GGA-PBEsol predicts that PbSn2S2Se in Cmc2_1 has a transverse speed of sound in a polycrystal of 1.847 km/s and an elastic Debye temperature of 206.2 K.
PET-MAD-S 1.6+D3(BJ) (machine-learned potential) predicts that Cd2SiGePAs3 in P1 has a transverse speed of sound in a polycrystal of 2.522 km/s and an elastic Debye temperature of 292.6 K.
SevenNet-0 (machine-learned potential) gives CsRbNa4AsP in C2 (remark: doubtful: it relaxed to a cell whose proportions differ from the given one's by over 8%) a transverse speed of sound in a polycrystal of 1.790 km/s and an elastic Debye temperature of 183.5 K.
PET-OMat-S (machine-learned potential) predicts that Cr12Pd3Rh in Fm-3 has a transverse speed of sound in a polycrystal of 2.684 km/s and an elastic Debye temperature of 382.9 K.
SevenNet-l3i5 (machine-learned potential) predicts that FeRuPd6Ni4 in C2/m has a transverse speed of sound in a polycrystal of 2.423 km/s and an elastic Debye temperature of 338.3 K.
r²SCAN predicts that Cd2SiGeP3As in P1 has a transverse speed of sound in a polycrystal of 2.913 km/s and an elastic Debye temperature of 342.2 K.
PET-OMAD-S (machine-learned potential) predicts that Sc5GeSe2S3 in C2/m has a transverse speed of sound in a polycrystal of 3.394 km/s and an elastic Debye temperature of 412.4 K.
MACE-MPA-0 (machine-learned potential) predicts that Hf2AlGa5 in Cmmm has a transverse speed of sound in a polycrystal of 2.907 km/s and an elastic Debye temperature of 372.4 K.
PET-OMAD-S (machine-learned potential) predicts that CdAl4AsP3S in Pm has a transverse speed of sound in a polycrystal of 3.329 km/s and an elastic Debye temperature of 397.2 K.
MACE-MPA-0 (machine-learned potential) predicts that K4Ca4AsP3 in I4mm has a transverse speed of sound in a polycrystal of 2.203 km/s and an elastic Debye temperature of 232.7 K.
r²SCAN predicts that SrCaPd2Ga4Si2 in C2 has a transverse speed of sound in a polycrystal of 2.546 km/s and an elastic Debye temperature of 318.5 K.
MACE-MPA-0 (machine-learned potential) predicts that Sr5CaAs4P2 in Amm2 has a transverse speed of sound in a polycrystal of 2.551 km/s and an elastic Debye temperature of 273.6 K.
GGA-PBEsol predicts that Ta6PdPt in Pm-3 has a transverse speed of sound in a polycrystal of 2.409 km/s and an elastic Debye temperature of 312.6 K.
r²SCAN gives Al3GaS6 in Cm a transverse speed of sound in a polycrystal of 3.052 km/s and an elastic Debye temperature of 348.9 K.
PET-OMat-S (machine-learned potential) gives MnCr2Co6Ge3 in C2/m a transverse speed of sound in a polycrystal of 3.100 km/s and an elastic Debye temperature of 452.6 K.
SevenNet-0 (machine-learned potential) gives CaMgSn2O6 in R3 a transverse speed of sound in a polycrystal of 3.259 km/s and an elastic Debye temperature of 464.4 K.